Formula	Space group	Case	Method	Remark	Result
o-hafnia	Pca21	nitrogen atom occupying an oxygen lattice site, O site, CN = 3 (Hf), d_avg = 2.10 Å, M = 1 μB (q = +2), 0 μB (q = +1), metastable at q = +2	HISS	such values missed their lab check	vertical emission energy if radiative (electron capture at charge +2) 3.32 eV; vertical photoionization energy (electron release from charge +1) 6.35 eV; vertical emission energy if radiative (hole capture at charge +1) 0.62 eV; vertical photoionization energy (hole release from charge +2) 3.64 eV
3C-silicon carbide	F-43m	silver atom occupying a silicon lattice site, total magnetization (μB): 2 for q = +1, 3 for q = 0	HISS	such values missed their lab check	vertical emission energy if radiative (electron capture at charge +1) 2.01 eV; vertical photoionization energy (electron release from charge 0) 2.46 eV; vertical emission energy if radiative (hole capture at charge 0) 0.29 eV; vertical photoionization energy (hole release from charge +1) 0.74 eV